Formula  Symmetry  Method  Result
FeRh4Ir4  #139  r2SCAN meta-GGA  R(450 nm) 75 %; R(550 nm) 77 %; R(633 nm) 78 %; R(650 nm) 78 %
Y2MgZn16  R3m  r2SCAN meta-GGA  R(450 nm) 68 %; R(550 nm) 62 %; R(633 nm) 60 %; R(650 nm) 59 %
As2OS2  #2  r2SCAN+rVV10  E_f -0.48 eV atom⁻¹
AgMnOSe  #129  r2SCAN meta-GGA  orbital-resolved DOS at EF for Ag 4d (eV⁻¹ per Ag atom) 0.13; orbital-resolved DOS at EF for Mn 3d (eV⁻¹ per Mn atom) 0.21; orbital-resolved DOS at EF for O 2p (eV⁻¹ per O atom) 0.13; orbital-resolved DOS at EF for Se 4p (eV⁻¹ per Se atom) 0.56